Computed values

| compound | symmetry | case | method | remark | result |
|---|---|---|---|---|---|
| interstitial Cl in amorphous In-Ga oxide (In:Ga = 2:1) | - | Fermi level at the conduction band minimum, against ½Cl2 | HISS | a learned potential made the glass; not checked against measurements | standard deviation of the formation energy over sites, charge state -1 0.40 eV |
| gas-phase reaction [Zn(CF3)2]2 → 2 Zn(CF3)2 | - | - | ωB97M-V//PBE0-D3(BJ) | not checked against measurements; the dimer is a loose pair | ΔH$_{diss}$ at 298 K 48.3 kJ mol⁻¹; reaction Gibbs free energy at 298 K and 1 bar 3 kJ mol⁻¹; reaction Gibbs free energy at 500 K and 1 bar -32 kJ mol⁻¹; reaction Gibbs free energy at 700 K and 1 bar -67 kJ mol⁻¹ |
| fully strained (unrelaxed in-plane) epitaxial Ta layer on Pd(100) | - | 2-ML overlayer | r2SCAN+rVV10 | the slab's magnetism may be an artefact | electron work function 5.12 eV; minimum first-layer–substrate Pd distance 2.79 Å; Bader partial charge per atom in the first layer 0.62 e; surface-layer spin moment per atom, magnitude, from Hirshfeld analysis 0.00 μB; top-layer d-band center, ε$_{d}$ − E$_{F}$ 1.11 eV |
| hexagonal gallium mononitride | - | Ge$_\text{Ga}$–Va$_\text{Ga}$ complex, charge state -2 | r2SCAN | - | N Bader charge (one atom, 1.2 Å from the defect center) -1.58 e; N Bader charge (one atom, 2.1 Å from the defect center) -1.60 e; N Bader charge (one atom, 2.6 Å from the defect center) -1.58 e; N Bader charge (one atom, 2.7 Å from the defect center) -1.58 e; average partial charge from Bader analysis of 4 gallium atoms 2.7 Å away from the defect center 1.61 e; average partial charge from Bader analysis of 2 nitrogen atoms 3.1 Å away from the defect center -1.62 e |
| the gas-phase dissociation ZnCpEt⁺ (rearranged) → ZnEt⁺ + Cp | - | - | ωB97M-V//ωB97X-D3(BJ) | not checked against measurements | 0 K dissociation energy 1.90 eV |
| the reaction NO* → N* + O* on Mo(110) | - | - | harmonic transition-state theory on r2SCAN+rVV10//rev-vdW-DF2 | the same calculation in rev-vdW-DF2 missed its lab check on barriers; no saddle was found on the path | 200 °C forward rate constant, log10(k/s⁻¹) 13.0; 300 °C forward rate constant, log10(k/s⁻¹) 13.1; 400 °C forward rate constant, log10(k/s⁻¹) 13.1; log10 of the backward rate constant in site⁻¹ s⁻¹ at 300 °C and unit coverages -16.3 |
| decomposition of chemisorbed or physisorbed CH$_{2}$OH to surface-bound HCHO and H on Co/Si-terminated CoSi(100) | - | - | harmonic transition-state theory on rev-vdW-DF2 | this method missed its lab check on barriers | 200 °C forward rate constant, log10(k/s⁻¹) 8.5; 300 °C forward rate constant, log10(k/s⁻¹) 9.2; 400 °C forward rate constant, log10(k/s⁻¹) 9.8; log10 of the backward rate constant in site⁻¹ s⁻¹ at 300 °C and unit coverages 5.2 |
| bare NiAl(110) | - | reaction H2 → H* + H*, 0.92 nm² cell | r2SCAN+rVV10 | not checked against measurements | ΔE$_{r}$ for forming the adsorbed products from the non-interacting reactants, with the surface annealed -0.85 eV |
| ordered inverse spinel dizinc stannate | P4$_{1}$22 | Al$_\text{i}$ | HSE06 | the guest may have taken a host atom's site; this charge state isn't settled | distance between Al and its nearest neighbor O in the +3 charge state 1.89 Å |
| In-Zn-O in the amorphous phase (In:Zn at. ratio 5:1) | - | In atom (neighbours O at 2.09, 2.11, 2.12, 2.15 and 2.17 Å; nearest metal In at 3.13 Å; 4.98 Å from the defect) at an O vacancy (charge +1; the missing O was bonded to 1 In and 2 Zn; nearest metals Zn at 1.8 Å, In at 2.0 Å, Zn at 2.3 Å, In at 3.1 Å and In at 3.6 Å) | r2SCAN | a learned potential made the glass; it may ionize in a larger cell; this form is never the stable one in HSE06 | s contribution to the local spin moment in the PAW sphere 0.003 electrons; on-site p spin magnetisation within the PAW radius 0.002 electrons; d-orbital spin population in the atom's PAW sphere 0.001 electrons |
| amorphous Al$_{2}$O$_{3}$ film surface with an areal OH density of 7.2/nm² | - | reaction C3H9OSi* + H* → C3H10OSi at a full inhibitor layer of chlorotrimethylsilane (bound by SiMe3Cl + H* → SiC3H9* + HCl; 2.7 per nm²), 1.11 nm² supercell | transition-state theory on r2SCAN+rVV10 | this method missed its lab check on layers' densities and losses; one patch of a glass that a learned potential made; the slab has a lower form | 250 °C desorption rate constant of the gaseous product, as log10(k/s⁻¹) 9.6 |
| free-standing α-PbO$_{2}$-type (Pbcn) SnO$_{2}$(001) slab with 6 cation layers | - | clean slab, indexed to a 4.7 × 5.7 × 5.2 Å bulk cell | r2SCAN+rVV10 | not checked against measurements | tensile surface stress along the 4.72 Å in-plane lattice vector (compression negative) 3.10 N/m; surface stress ⊥ 4.72 Å cell edge (+ tensile, − compressive) 2.58 N/m; magnitude of the surface shear stress along the 4.72 Å cell edge 0.00 N/m |
| reactant complex of the gas-phase reaction HfCp2Cl2 + Si(OH)(CH3)(OSiH3)2 → Hf(OSi(CH3)(OSiH3)2)CpCl2 + CpH | - | singlet; second reactant: a molecular model of a silanol beside a methyl; surface modeled: a low-k organosilicate | ωB97M-V//ωB97X-D3(BJ) | not checked against measurements | relative enthalpy at 298 K (vs. separated reactants) -40.7 kJ mol⁻¹ |
| clean Cu(100) | - | etch step HF(g) → F (on 2 Cu) + H (on 2 Cu) (HF breaking its H-F bond), 1.01 nm² surface cell | r2SCAN+rVV10 | not checked against measurements | activation energy E$_{a}$, referenced to the adsorbed state 0.46 eV; transition state energy with respect to the separated reactants 0.21 eV; reverse reaction barrier 0.96 eV; overall energy barrier (largest energy rise from any state to any later state) 0.46 eV |
| Ir(111) surface with a 1/4 ML (2×2) oxygen overlayer in fcc hollow sites | - | N atom (bonded to 2 C and Si; one of 2 alike) of intact adsorbed SiMe2(NMe2)2, surface coverage 0.98 nm⁻² | PBEsol ΔSCF on r2SCAN+rVV10 geometries | not checked against measurements | ΔBE(N 1s) vs. N bonded to 2 C and Si in Me2Si(NMe2)2(g) after adding Φ of the adsorbate-free surface 0.30 eV |
| wurtzite GaN with Lu on 16.7% of the cation sites | - | (0001) film at 0% biaxial strain, one quasi-random Ga40Lu8N48 cell, uniform polarization reversal through the layered hexagonal structure | r2SCAN+rVV10 | - | V/N$_{cation}$ at the transition state 23.29 Å^3; c/a ratio at the saddle point 1.545; theoretical electronic band gap (at the transition state) 2.08 eV |
| amorphous mixed oxide of indium, gallium and zinc in the atomic proportions 3:1:1 | - | In atom (bonded to 5 O; 3.46 Å from the defect) at an O vacancy (charge +2; the missing O was bonded to 2 In and 1 Zn; nearest metals In at 2.6 Å, In at 2.6 Å, Zn at 2.9 Å, Ga at 3.1 Å and In at 3.5 Å) | LAK on r2SCAN geometries | such values missed their lab check, which had only other elements; a learned potential made the glass; includes a lasting rearrangement of the glass | C_Q(¹¹⁵In) 211 MHz |
| the aqueous cleavage of the Si-N bond of Si(CH3)(NH2)2-NHSiH3 (a cluster model of SiCN) by HF | - | 3 further explicit waters, etchant at 1 mol/L, associative path | ωB97M-V/SMD//B3LYP-D4 | this method missed its lab check | Int3 adduct free energy vs. free reactants (25 °C) -47.4 kJ mol⁻¹; G(TS4) − G(separated reactants) for Si–F bond formation at 25 °C -10.9 kJ mol⁻¹; ΔG(INT4) vs. separated reactants (adduct, 25 °C) -42.8 kJ mol⁻¹; Gibbs free energy of the fifth intermediate (adduct) relative to the separated reactants at 25 °C 0.2 kJ mol⁻¹; Gibbs energy of the sixth transition state relative to the separated reactants (H transfer, 25 °C) 1.9 kJ/mol; relative free energy ΔG of the adduct intermediate Int6 at 25 °C with the separated reactants taken as zero -10.9 kJ mol⁻¹ |
| free-standing Hf$_{0.5}$Zr$_{0.5}$O$_{2}$ slab (parent phase: polar orthorhombic Pca21, orientation: (011), cation layers: 8) | - | polar axis c, Hf and Zr in alternate planes, at +3% biaxial strain, bare, faces named by its polarization as cut | r2SCAN+rVV10 | this method missed its lab check; the film left that phase as it relaxed, and what it became depends on the search | cation interlayer relaxation Δd_7,8 vs. bulk (counted from the P+ surface) -40.5 % |
| Ge–O scission by HF$_{2}$⁻(aq) in the Ge(OH)$_{2}$F-OSiH$_{3}$ cluster representing the oxide of SiGe | - | 3 extra explicit H2O, [etchant] = 1 M, associative pathway | ωB97M-V/SMD//B3LYP-D4 | this method missed its lab check | contribution of the gas-phase electronic energy to Δ‡G at T = 25 °C 95.6 kJ mol⁻¹; continuum solvation contribution to the Gibbs energy of activation at 25 °C -58.4 kJ mol⁻¹; ZPE correction to the activation free energy at 25 °C -8.1 kJ mol⁻¹; thermal enthalpy component of the free energy barrier at 25 °C -0.7 kJ mol⁻¹; entropy correction (-TΔS) to the Gibbs activation energy at 25 °C 2.6 kJ mol⁻¹ |
| amorphous mixed oxide of indium, gallium and zinc in the atomic proportions 2:1:1 | - | O atom (bonded to 1 In and 2 Zn; 3.75 Å from the defect) at interstitial H (charge -1; as a hydroxyl; nearest metals In at 2.5 Å, Zn at 2.5 Å, In at 2.6 Å, In at 2.6 Å and Zn at 2.7 Å) | HSE06 on r2SCAN geometries | such values missed their lab check; a learned potential made the glass; metals trap two of the electrons, and in HSE06 such forms are almost never as stable as charge +1 | ¹⁷O QCC (C_Q) 4.15 MHz |
| surface reaction HCl(ads) → Cl(ads) + H(ads) on Al/Sc-terminated Al$_{3}$Sc(111) | - | - | rev-vdW-DF2 | this method missed its lab check; the path may rise further; probably too high; only an estimate, as no saddle converged | activation energy from the adsorbed reactant 0.00 eV; apparent activation energy relative to the gas-phase reactant -0.36 eV |
| a Si dangling bond (backed by two N and one O) near the interface of Si4O5N2 on Si(001) | - | 1.9 Å into the amorphous Si4O5N2 from interface 1, total charge 0, reaction: Si• + H2 → Si-H + H | r2SCAN+rVV10 + transition-state theory with a kT/h prefactor | one path at one site in one model; not checked against measurements | log10 of the ZPE-corrected forward rate constant in s⁻¹ at 125 °C 6.4; log10 of the ZPE-corrected forward rate constant in s⁻¹ at 400 °C 9.3 |
| amorphous In-Ga-Zn oxide (In:Ga:Zn = 4:1:1) | - | O atom (bonded to 2 In and 1 Ga; 2.48 Å from the defect) at an O vacancy holding one H (charge +1; as H on metal; the missing O was bonded to 2 In, 1 Ga and 1 Zn; nearest metals Ga at 2.0 Å, Zn at 2.2 Å, In at 2.4 Å, In at 2.6 Å and In at 2.8 Å) | r2SCAN | such values missed their lab check; a learned potential made the glass | ¹⁷O QCC (C_Q) 5.82 MHz; EFG asymmetry parameter η 0.23 |
| the aqueous cleavage of the Si-O bond of SiF3-OAs(OH)2 (a cluster model of arsenic-doped oxide) by HF with H3O⁺ | - | 3 further explicit waters, etchant at 1 mol/L, its parts already together, an alternative to the lowest path found, associative path | ωB97M-V/C-PCM//B3LYP-D4 | this method missed its lab check | overall free-energy barrier ΔG‡ (25 °C, largest climb from the reactants or any earlier minimum) 42.5 kJ mol⁻¹ |
| Si(110), with one H on each top Si atom | - | reaction Si-H* + AsH3 → Si-AsH2* + H2, 1.25 nm² cell, gas at 10 Pa | transition-state theory on HSE06-D3(BJ)//r2SCAN+rVV10 | not checked against measurements | 250 °C desorption rate constant of the gaseous product, as log10(k/s⁻¹) 11.9 |
| zinc-blende SiGe | F-43m | vacancy of Ge, an ordered alloy, charge -1, spin 1/2, about Cs symmetry, nucleus: Si with 3 Ge at 2.42 to 2.46 Å, with the most spin | r2SCAN on HSE06 geometries | a lower, rearranged state exists; the state is in doubt; the ground state is unsure | net spin within the atom's Voronoi cell 0.255 electrons |
| interstitial H in amorphous In-Ga-Zn oxide (In:Ga:Zn = 1:4:1) | - | 174-atom sample no. 5 | DD-PBE0 + transition-state theory with r2SCAN prefactors | a learned potential made the glass; the activation energy is too high, to judge by measurements | activation energy for defect diffusion (charge +1, 100–400 °C) 1.57 eV; log10 of the pre-exponential factor of the diffusion coefficient in cm²/s, q = +1, from 100 to 400 °C -0.7 |
| aqueous [TiOCl(H2O)4]⁺ | - | distorted octahedral, singlet | ωB97M-V/SMD//B3LYP-D4 with no outer waters | - | Ti–Cl Wiberg bond index 0.73; Wiberg bond index between titanium and the oxo oxygen 2.06; WBI_min(Ti–OH2) 0.16; WBI_max(Ti–OH₂) 0.38 |
| gas-phase reaction CuCp(OH2) → CuCp + H2O | - | - | a collision-limit estimate on ωB97M(2)//PBE0-D3(BJ) | not checked against measurements | log10 of the upper-bound first-order rate constant (s⁻¹) in the high-pressure limit at 200 °C 6.0; log10 of the upper-bound first-order rate constant (s⁻¹) in the high-pressure limit at 300 °C 7.8; log10 of the upper-bound first-order rate constant (s⁻¹) in the high-pressure limit at 400 °C 9.0 |
| contact between hcp Ru(0001) (bottom) and fcc Ir(111) (top) | - | listed from the bottom up, strained by up to 0.3%, each crystal's close-packed rows turned from the last one's by 22° | PBEsol | the same calculation in r2SCAN missed its lab check; an idealized interface | interfacial work of adhesion, Ir overlayer on Ru 5.06 J/m² |
| Sr-substituted ZnO in the layered hexagonal phase, kept flat, with Sr at 8.33% cation-site occupancy | - | stress-free, Zn$_{44}$Sr$_{4}$O$_{48}$ SQS supercell, one configuration | r2SCAN+rVV10 | not checked against measurements | energy above the wurtzite phase 118.3 meV per formula unit |